At the DFT (r2SCAN) level, a neutral N vacancy in Ca2NiAuN (space group P4/mmm) (30-atom cell, from the pure elements) shows a defect formation energy of 2.87 eV.
At the DFT (PBEsol) level, a neutral As-on-S antisite in Y8SiAs4S3 (space group R-3m) (32-atom cell, from the pure elements) shows a defect formation energy of 1.27 eV.
At the DFT (r2SCAN) level, a neutral Ti vacancy (14-fold site) in Ti4Fe5Al (space group P4/mmm) (40-atom cell, from the pure elements) shows a defect formation energy of 4.05 eV.
At the AM05 level, a neutral vacancy on the antimony sublattice (V(Sb)) in SrPtSb (space group P6̄m2, #187) (supercell size: 24 atoms, reference: pure elements) shows a defect formation energy of 3.08 eV.
At the SCAN+rVV10 level, a neutral Cr-on-Zn antisite in Zn2CrAl3O8 (space group R-3m) (28-atom cell, from the pure elements) (remark: doubtful: it includes the strain energy of another functional's geometry) shows a defect formation energy of 1.19 eV.
At the DFT-LDA level, a neutral vacancy on the lead sublattice (V(Pb)) (site 1 of 3) in Pb₄SSe₃ (space group Pmm2, #25) (supercell size: 32 atoms, reference: pure elements) (remark: doubtful: it includes the strain energy of another functional's geometry) shows a defect formation energy of 2.66 eV.
At the r²SCAN+SOC level, a neutral vacancy on the silver sublattice (V(Ag)) in ScPd₉Ag₂ (space group P4/mmm, #123) (supercell size: 24 atoms, reference: pure elements) (remark: doubtful: it includes the strain energy of another functional's geometry) shows a defect formation energy of 1.49 eV.
At the BEEF-vdW level, a neutral vacancy on the nickel sublattice (V(Ni)) in MnRh₄NiGa₂ (space group P4/mmm, #123) (supercell size: 32 atoms, reference: pure elements) (remark: doubtful: it includes the strain energy of another functional's geometry) shows a defect formation energy of 0.70 eV.
At the DFT (PBEsol) level, a neutral molybdenum-on-cobalt antisite (Mo(Co)) (site 1 of 6) in NbWMo₂Co₁₂ (space group Imm2, #44) (supercell size: 32 atoms, reference: pure elements) shows a defect formation energy of 1.38 eV.
At the MACE-MPA-0 (machine-learned potential) level, a neutral vacancy on the chromium sublattice (V(Cr)) in CrI₃ (space group P3̄1m, #162) (chromium-rich, 24 atoms/cell) (remark: doubtful: it includes the strain energy of another functional's geometry) shows a defect formation energy of 2.72 eV.
According to r²SCAN+D3(BJ)-ATM, a neutral vacancy on the gallium sublattice (V(Ga)) (site 6 of 6) in Ga₃AlAs₄ (space group R3m, #160) (supercell size: 48 atoms, reference: pure elements) (remark: doubtful) has a defect formation energy of 3.89 eV.
At the SevenNet-0 (machine-learned potential) level, the neutral molybdenum self-interstitial (Moᵢ) in Mo₃N₂ (space group C2/c, #15) (molybdenum-rich, 30 atoms/cell) (remark: doubtful: it relaxed to a cell whose proportions differ from the given one's by over 8%) shows a defect formation energy of 3.19 eV.
At the PET-OMat-S (machine-learned potential) level, a neutral yttrium-on-gallium antisite (Y(Ga)) in YCu₂Ga₂ (space group I4/mmm, #139) (supercell size: 25 atoms, reference: pure elements) shows a defect formation energy of 1.52 eV.
At the BEEF-vdW level, a neutral vacancy on the iodine sublattice (V(I)) (site 3 of 3) in ZrI₂Cl (space group Amm2, #38) (supercell size: 32 atoms, reference: pure elements) (remark: doubtful: it includes the strain energy of another functional's geometry) shows a defect formation energy of 3.05 eV.
At the r²SCAN+rVV10 level, a neutral Mo interstitial in NbMo3S2Se6 (space group P3m1) (36-atom cell, from the pure elements) shows a defect formation energy of 1.34 eV.
According to MS-PBEl, a neutral S vacancy in Hf3SSe3Te2 (space group P3m1) (36-atom cell, from the pure elements) (remark: doubtful: it includes the strain energy of another functional's geometry) has a defect formation energy of 4.26 eV.
According to r²SCAN+D3(BJ)-ATM, a neutral H interstitial in Fr2MgH4 (space group I4/mmm) (35-atom cell, from the pure elements) has a defect formation energy of 2.40 eV.
At the DFT (r2SCAN) level, a neutral Cu vacancy in CoNiCuAl2 (space group P3m1) (30-atom cell, from the pure elements) shows a defect formation energy of 1.86 eV.
At the DFT (r2SCAN) level, a neutral H interstitial in WMn2Pt9 (space group P4/mmm) (24-atom cell, from the pure elements) shows a defect formation energy of 0.48 eV.
According to DFT (r2SCAN), a neutral calcium-on-strontium antisite (Ca(Sr)) (site 3 of 5) in Sr₁₄CaMg (space group P4/mmm, #123) (supercell size: 32 atoms, reference: pure elements) has a defect formation energy of 0.01 eV.
According to DFT (r2SCAN), a neutral indium-on-bismuth antisite (In(Bi)) in Ag₄InBi (space group F4̄3m, #216) (supercell size: 24 atoms, reference: pure elements) (remark: doubtful) has a defect formation energy of 0.00 eV.
At the r²SCAN+D3(BJ) level, a neutral Te vacancy (site 1 of 3) in Ga4Al4Te3Se5 (space group P3m1) (48-atom cell, from the pure elements) shows a defect formation energy of 2.25 eV.
According to hybrid DFT (HSE06), a neutral N interstitial in MgZr3N (space group Cmcm) (30-atom cell, from the pure elements) (remark: doubtful: it includes the strain energy of another functional's geometry) has a defect formation energy of -2.80 eV.
According to MACE-MPA-0 (machine-learned potential), a neutral platinum-on-rhodium antisite (Pt(Rh)) in Rh₄Pt (space group I4/m, #87) (platinum-rich, 30 atoms/cell) has a defect formation energy of -0.04 eV.
According to GAM, a neutral vacancy on the magnesium sublattice (V(Mg)) (12-fold site) in CaMg₆Cu₆ (space group P6/mmm, #191) (supercell size: 39 atoms, reference: pure elements) (remark: doubtful: it includes the strain energy of another functional's geometry) has a defect formation energy of 0.93 eV.
At the DFT (r2SCAN) level, a neutral Mg-on-La antisite in MgLaSn6 (space group P4/mmm) (32-atom cell, from the pure elements) shows a defect formation energy of 3.13 eV.
At the PET-OMAD-S (machine-learned potential) level, the neutral zirconium self-interstitial (Zrᵢ) in BaZrIr (space group P4/nmm, #129) (supercell size: 24 atoms, reference: pure elements) shows a defect formation energy of 2.33 eV.
At the DFT (r2SCAN) level, a neutral H interstitial in Sc5In2AlN8 (space group P2/m) (32-atom cell, from the pure elements) shows a defect formation energy of 1.51 eV.
At the hybrid DFT (HSE06) level, neutral argon at an interstitial site (Arᵢ) in Sc₈CS₄ (space group R3̄m, #166) (supercell size: 26 atoms, reference: pure elements) (remark: doubtful: it includes the strain energy of another functional's geometry) shows a defect formation energy of 4.51 eV.
According to DFT-LDA, a neutral vacancy on the lanthanum sublattice (V(La)) in LaYZnAl (space group F4̄3m, #216) (supercell size: 32 atoms, reference: pure elements) has a defect formation energy of 1.87 eV.
At the hybrid DFT (HSE06) level, a neutral platinum-on-hafnium antisite (Pt(Hf)) in Hf₂Pt₉Ga (space group P4/mmm, #123) (supercell size: 24 atoms, reference: pure elements) (remark: doubtful: it includes the strain energy of another functional's geometry) shows a defect formation energy of 5.71 eV.
According to hybrid DFT (HSE06), a neutral Cl vacancy in CsZnInCl6 (space group P312) (27-atom cell, from the pure elements) (remark: doubtful: it includes the strain energy of another functional's geometry) has a defect formation energy of 2.67 eV.